{"compound": "amorphous In-Ga-Zn-O (In:Ga:Zn = 1:3:2)", "system": "Zn atom (bonded to 4 O; 3.59 Å from the defect) at an O vacancy with one H 3.6 Å away (charge -1; as H on metal; the missing O was bonded to 1 Ga and 3 Zn; the metals nearest to the vacant site are Zn at 1.2 Å, Ga at 1.6 Å, Zn at 2.4 Å, Ga at 3.0 Å and Ga at 3.5 Å)", "method": "LAK on r²SCAN geometries", "remark": "such values missed their lab check; a learned potential made the glass; metals trap two of the electrons, and in HSE06 such forms are almost never as stable as charge +1", "quadrupole coupling C_Q of ⁶⁷Zn [MHz]": 15.1}
{"compound": "non-crystalline In-Ga oxide of metal composition In:Ga = 1:5", "system": "Ga atom (bonded to 4 O; to 5 O without the defect; 2.05 Å from the defect) at an O vacancy (charge 0; the missing O was bonded to 3 Ga; nearest metals Ga at 1.5 Å, Ga at 1.6 Å, Ga at 2.1 Å, Ga at 3.3 Å and Ga at 3.4 Å)", "method": "HSE06 on r²SCAN geometries", "remark": "such values missed their lab check; a learned potential made the glass; the sign means little, as η is near 1", "quadrupole coupling C_Q of ⁷¹Ga [MHz]": 20.9}
{"compound": "uncovered (111) face of platinum", "system": "C atom (in C12H9Co2O6; bonded to 4 C) of reacted dicobalt hexacarbonyl tert-butylacetylene (split into C12H9Co2O6 (on Pt) and H (on Pt)), adsorbate coverage of 0.94 per nm²", "method": "r²SCAN+rVV10", "remark": "other products may be lower", "shortest bond length C-C [Å]": 1.52, "longest bond length C-C [Å]": 1.54, "height above the adsorbate-free surface's top heavy atom [Å]": 3.1}
{"compound": "non-crystalline In-Zn oxide of metal composition In:Zn = 5:1", "system": "In atom (bonded to 6 O; 3.67 Å from the defect) at an O vacancy (charge 0; the missing O was bonded to 1 In and 2 Zn; nearest metals Zn at 1.6 Å, Zn at 1.6 Å, In at 1.8 Å, In at 3.1 Å and In at 3.6 Å)", "method": "r2SCAN meta-GGA", "remark": "not checked against measurements; a learned potential made the glass; with the core hole its sign may differ", "initial-state In 1s binding-energy shift (relative to its element's mean in the defect-free film) [eV]": -0.21, "initial-state In 1s binding-energy shift (relative to the same atom without the defect) [eV]": -0.01}
{"compound": "Al3Sc (scandium trialuminide)", "space_group": "Pm-3m, #221", "system": "Bi replacing Al, chemical potentials bounded by the elemental phases or spontaneous vacancy formation, competing compounds not considered", "method": "PBEsol on r²SCAN geometries", "remark": "not checked against measurements", "solution energy (Al-rich, Bi from bulk Bi) [eV]": 1.53, "solution energy (Sc-rich, Bi from bulk Bi) [eV]": 0.90}
{"compound": "reaction MoH2Cp2* → MoH2(cyclo[CCHCHCHCH])(Cp)* + H* on Mo(110) precovered with 6.8 O per nm²", "system": "cell cross-section 1.75 nm^2", "method": "rev-vdW-DF2", "zero-point correction to the forward barrier [eV]": -0.17}
{"compound": "In4AsP3", "space_group": "P-43m", "system": "interstitial Al, an ordered alloy", "method": "DD-RSH-CAM", "remark": "a lower state may be missing; unreliable, as a larger cell changes the relaxation energy greatly; this method missed its lab check on levels", "relaxation energy (hole capture at charge +2) [eV]": 0.15}
{"compound": "amorphous In-Ga oxide (In:Ga = 1:2)", "system": "In atom (bonded to 6 O; 2.84 Å from the defect) at an O vacancy (charge +2; the missing O was bonded to 1 In and 3 Ga; nearest metals Ga at 1.8 Å, Ga at 2.3 Å, In at 2.8 Å, Ga at 3.2 Å and Ga at 3.5 Å)", "method": "HSE06 on r²SCAN geometries", "remark": "such values missed their lab check, which had only other elements; a learned potential made the glass", "quadrupole coupling C_Q of ¹¹⁵In [MHz]": 330}
{"compound": "(Be, Ti)-codoped w-AlN with Be on 12.5% and Ti on 12.5% of cation sites", "system": "σ = 0, Al36Be6Ti6N48 SQS (one configuration), homogeneous P reversal, wurtzite → h-BN-like → inverted wurtzite", "method": "r²SCAN+rVV10", "volume per cation site (at the transition state) [Å³]": 19.39, "c/a ratio (at the transition state)": 1.280, "calculated band gap (at the transition state) [eV]": 1.18}
{"compound": "reaction Rh(C2H4)2(acac)* → Rh(CH3C(O)CHC(CH2)O)(C2H4)2* + H* on Rh(211) precovered with 1.7 acac per nm²", "system": "1.78 nm² cell, acac: acetylacetonate", "method": "harmonic transition-state theory on optB88-vdW//rev-vdW-DF2", "remark": "the same calculation in rev-vdW-DF2 missed its lab check on clean surfaces' barriers; any barrier to entering the layer is left out; may be too fast, as any rise to the separated fragments isn't counted", "log10 of the reaction probability per collision from the gas (300 °C, if the layer doesn't block it)": -0.1}
{"compound": "cubic Y2O3", "space_group": "Ia-3", "system": "Sn on Y's site, on the Y site with 6 O neighbours at a mean 2.28 Å, net spin 0 μB at charge +1 and 1 μB at charge 0", "method": "r2SCAN meta-GGA", "remark": "one charge is never the lowest (negative U); the host also self-traps holes; such barriers missed their lab check, and real ones can be far lower", "classical capture barrier from the configuration-coordinate curves (hole capture at charge 0) [eV]": 0.94}
{"compound": "one Ni atom adsorbed on the Ti(0001) slab with an applied equibiaxial tensile strain of 3%", "method": "GGA-PBEsol", "remark": "the same calculation in r2SCAN+rVV10 missed its lab check on metal adatoms; one such structure, met by chance", "adsorption energy from the free atom, once it has entered or rearranged the surface [eV]": -5.761}